Computed values

When the initial uptake of tetrakis(dimethylamido)zirconium after the inhibitor bis(dimethylamino)dimethylsilane (100 Pa; a full layer wherever it stays) on bare Cu(111) surface against a hydroxylated ZrO2(-111) surface of the monoclinic phase, with 4.5 bridging OH per nm² (P_prec = 10 Pa) is calculated with transition-state theory on r²SCAN+rVV10 (no better than guessing on published processes) (remark: this method missed its lab check on sticking probabilities; first steps on ideal surfaces, not a film's selectivity; this approach missed its lab check on selectivity; uptake on Cu(111) may be too high; uptake on ZrO2 may be too low), the log10(R_Cu(111)/R_ZrO2) for uptake at 150 °C is 51.8 and the log10(R_Cu(111)/R_ZrO2) for uptake at 250 °C is 44.3.